Simulation summary

compound, case, method, remark, adsorption energy (negative if bound) [eV]
bis(1-dimethylamino-2-methyl-2-propoxo)tin adsorbed on α-cristobalite SiO2(101) with 4.9 single silanols per nm², "non-dissociative adsorption, θ = 0.61 nm⁻²", HSE06-D3//r2SCAN+rVV10, "the same calculation in r2SCAN+rVV10 missed its lab check; partly dissociated, with a bond stretched by over 18%", -1.57
"BF3 adsorbed on hydroxylated monoclinic HfO2(-111), with 2.3 terminal OH and 2.3 bridging OH per nm²", "coverage 0.76 per nm², intact", ωB97M-V//r2SCAN+rVV10, not checked against measurements, -2.09